bare (0001)-oriented ruthenium surface, surface Ru atom (bonded to 9 Ru, and to C of the adsorbate; level with the adsorbate-free surface's top heavy atom) beside reacted Ru(EtCp)2 (rearranged), coverage 0.99 × 10¹⁴ cm⁻² by PBEsol ΔSCF on r²SCAN+rVV10 geometries (remark: its lab check passed, but had no case like this; other products may be lower) -> BE(Ru 3d5/2) relative to the Fermi edge with single-line experimental calibration 279.75 eV, Ru 3d5/2 binding energy shift relative to the substrate peak -0.24 eV